Calculated properties

crystal  space group  case  method  remark  result  experimental value
Ir5ZnAl4  P4/mmm  -  DFT-r2SCAN  -  calculated Eg 0.00 eV  -
monoclinic Ti2HfMoC4  C2/m, monoclinic  (010) face, 6.2 Å thin film  PET-OMAD-S (machine-learned potential)  -  E_surf 3.34 J/m^2  -
monoclinic Pd3NiSe8  C2/m, monoclinic  -  r²SCAN+D3(BJ)  -  mean density of states in a window of roughly ±0.4 eV centred on EF 0.393 states/eV per atom  -
tetragonal MnFePt4Ga2  P4/mmm, tetragonal  -  DFT-r2SCAN  doubtful  mean density of states in a window of roughly ±0.4 eV centred on EF 0.402 states/eV per atom  -
HfPdGa2  Pnma  (100) surface, 16.3 Å film  DFT-r2SCAN  -  E_surf 1.87 J/m^2  -
HfTi3C2N2  R3m  (11-20) surface, 7.7 Å film  TM  -  mean density of states in a window of roughly ±0.2 eV centred on EF 0.347 states/eV per atom  -
BaLaPd2Ga2  P-3m1  Au substituting for Pd, 1 in 8  DFT-HSE06  -  mean density of states in a window of roughly ±0.4 eV centred on EF 0.663 states/eV per atom  -
wolframite-type NiMoO4  P2/c, monoclinic  Ir(Ni) defect, on 1 of 4 sublattice sites  PBEsol+DMFT  not the ground state  largest long-lived d-shell local moment in the paramagnetic state 1.811 μB; largest instantaneous d-electron local moment 1.874 μB  -
trigonal SrRuOsO6  P312, trigonal  (11-20) face, 7.9 Å thin film  mBEEF  doubtful  electron affinity 5.25 eV  -
rhombohedral RbAmO2F2  R-3m, rhombohedral  (11-20) face, 4.2 Å thin film  HSE12s  -  electron affinity 2.28 eV  -
tetragonal Fe2PdNi2  P4/mbm, tetragonal  (100) face, 6.7 Å thin film  DFT-r2SCAN  -  mean density of states in a window of roughly ±0.2 eV centred on EF 0.714 states/eV per atom; degree of spin polarisation around EF -64.41 %; maximum atom-resolved spin moment 3.218 μB  -
cubic MgCr5Te8  F-43m, cubic  -  DFT-PBEsol  -  net magnetization 1.14 μB per atom  -
triclinic La3SbO3  P-1, triclinic  Ge(Sb) defect, on 1 of 4 sublattice sites  DFT-r2SCAN  doubtful  substitution energy E_sub 1.57 eV  -
rhombohedral PdNi3GeSi3  R3, rhombohedral  -  DFT-PBEsol  -  mean density of states in a window of roughly ±0.4 eV centred on EF 0.402 states/eV per atom  -
tetragonal Ni5AsTe2  I4/mmm, tetragonal  freestanding sheet, 2-layer-thick film  r²SCAN+rVV10  -  WF 4.30 eV  -
rutile GeO2  -  Pb(Ge) defect, 25% Pb-doped  DFT-PBEsol  -  calculated largest energy gap near the Fermi level 0.432 eV; calculated E_LUMO − E_HOMO 0.432 eV  undoped GeO2 (rutile, P42/mnm): band gap = 4.68 eV
ScBi4SbTe9  Cm  -  SevenNet-l3i5+D3(BJ) (machine-learned potential)  -  bulk modulus B 35 GPa  -
V8Sn  I4/mmm  (101) surface, 5.8 Å film  HISS  -  WF 3.74 eV  -
hexagonal Nb4Cr3  P6/mmm, hexagonal  -  PET-OMat-S (machine-learned potential)  -  C44 69.72 GPa; frequency of the highest optical mode at Γ in the computed cell 306.1 cm⁻¹; polycrystalline Poisson's ratio ν (Hill average) 0.334; vL (polycrystal) 6.226 km/s; transverse elastic wave velocity in the polycrystal 3.108 km/s; Debye characteristic temperature from elastic data 415.3 K  -
monoclinic MgZrTiO5  Cm, monoclinic  V(Zr)^0 defect (site 2 of 2), cell size N_atoms = 48  DD-r²SCANH  -  calculated E_LUMO − E_HOMO 3.526 eV; total spin magnetic moment of the cell 4 μB; maximum atom-resolved spin moment 0.776 μB  -
tetragonal ordered HgS0.5Te0.5  I-42d, tetragonal  (110) face, 4.4 Å thin film  DFT-PBEsol  -  E_surf 0.15 J/m^2  -
orthorhombic Ga2Al3As3Sb2  Imm2, orthorhombic  (100) face, 8.3 Å thin film  DFT (LDA)  -  electron affinity 4.17 eV  -
ZrTiSe2Te2  -  P(Te) defect (site 4 of 4) in a sheet, on 1 of 12 sublattice sites  PET-OMAD-S (machine-learned potential)  -  substitution energy E_sub 0.92 eV  -
CaZnSn  F-43m  (110) surface, 9.3 Å film  DFT-PBEsol  -  E_surf 0.90 J/m^2  -
Fe9Al15O32  C2/m  -  DFT (LDA)  not the ground state  mean density of states in a window of roughly ±0.4 eV centred on EF 0.505 states/eV per atom; degree of spin polarisation around EF -91.67 %; maximum atom-resolved spin moment 3.580 μB  -
Sr3Pt4Ge2  C2/m  La substituting for Sr (12-fold site), 1 in 9  DFT-r2SCAN  -  length of lattice vector a 11.46 Å; cell length b 4.309 Å; c-axis length 9.196 Å; average distance from the dopant site to its 12 nearest neighbors 3.355 Å; ΔV/V (per-atom volumes) -0.580 %  -
trigonal CaAu2AgAl2  P-3m1, trigonal  -  MACE-MPA-0 (machine-learned potential)  -  mean atomic volume 19.9 Å³/atom  -
monoclinic Li3LuBr6  C2, monoclinic  V(Br)^0 defect (site 2 of 3), cell size N_atoms = 30  DFT-r2SCAN  -  total spin magnetic moment of the cell 1 μB; maximum atom-resolved spin moment 0.170 μB  -
trigonal SnPtS3Te  P3m1, trigonal  V(Sn)^0 defect, 24-atom supercell, referenced to the pure elements  PET-OMat-S (machine-learned potential)  doubtful: it includes the strain energy of another functional's geometry  defect formation energy 0.91 eV  -
tetragonal Ga2S3  I41md, tetragonal  -  AM05  -  calculated largest energy gap near the Fermi level 2.561 eV; calculated E_LUMO − E_HOMO 2.561 eV  Ga2S3 (Cc): band gap = 2.8 eV
Ag2GeS3  Cmc21  -  evGW0@r²SCAN  -  median optical transition energy 6.242 eV  -
RuI3  P63/mcm  Fe substituting for Ru, 1 in 6  GAM  doubtful: it includes the strain energy of another functional's geometry  substitution energy E_sub -0.35 eV  -